First-principles data

Compound  Space group  Case  Functional  Remark  Result
RhSi₃As₂  P1, No. 1  Ru-on-Rh substitution (Ru_Rh) (site 1 of 2), 1/6 substitution  LMBJ  -  computed widest gap near the Fermi level 0.657 eV; computed gap between filled and empty levels 0.000 eV
La8P3NTe4  R-3m  neutral Te vacancy (site 2 of 2), 32-atom cell, from the pure elements  PET-OMAD-S (machine-learned potential)  -  formation energy 2.86 eV
Ta3Al2  P4/mbm  -  r²SCAN  -  formation energy -0.28 eV per atom
V2Sn2S5Se3  Pm  -  rVV10  -  density of states within about 0.4 eV of the Fermi level 0.543 states/eV per atom; spin polarisation near the Fermi level 43.91 %; largest spin moment on one atom 0.877 μB
KCs₃S₂  P4̄m2, No. 115  Bi-on-S substitution (Bi_S), 1/8 substitution  AM05  doubtful: it includes the strain energy of another functional's geometry  substitution energy 2.81 eV
CuNiY(100) surface  Pmma, No. 51  10.0 Å thick  HSE06  -  work function 3.46 eV
AlCo₂Mo(110) surface  Fm3̄m, No. 225  6.2 Å thick  PBEsol+DMFT  -  largest lasting moment of a d shell in the paramagnet 0.457 μB; largest instantaneous moment of a d shell 1.853 μB; mass enhancement of the quasiparticles 1.570
FeNi  -  (110)-cut slab, film thickness ~9 Å, {100}-oriented with respect to the parent cubic axes  vdW-DF-cx  -  density of states within about 0.2 eV of the Fermi level 0.841 states/eV per atom; spin polarisation near the Fermi level -60.26 %; largest spin moment on one atom 2.916 μB
PdPt₃  P6₃/mmc, No. 194  -  PBEsol  -  density of states within about 0.2 eV of the Fermi level 1.867 states/eV per atom
Zn₄PtRhLa₂  Amm2, No. 38  neutral Pt-site vacancy (V_Pt), 32-atom host supercell  r2SCAN+SOC  -  density of states within about 0.4 eV of the Fermi level 0.456 states/eV per atom
scheelite WCaO₄  -  Rh-on-W substitution (Rh_W), x_Rh = 12.5%  HSE06  doubtful  computed widest gap near the Fermi level 1.767 eV; computed gap between filled and empty levels 1.767 eV; net spin moment of the cell 1 μB; largest spin moment on one atom 0.398 μB
SnGeTe₃  P3̄1m, No. 162  -  HSE06  doubtful: it includes the strain energy of another functional's geometry  formation energy -0.15 eV per atom
Zn3S2Te  Imm2  -  PBEsol  -  volume 21.8 Å³ per atom
GaZn₈Au₆(0001) surface  R3̄, No. 148  10.7 Å thick  PBEsol  -  computed band gap 0.00 eV
NaPSe₃  C2/m, No. 12  -  revTPSS  doubtful  hole mass (harmonic mean over directions) 0.752 m_e
Ga₂AlB₃N₆  P31m, No. 157  -  PBEsol  -  mean electron effective mass 0.57 electron masses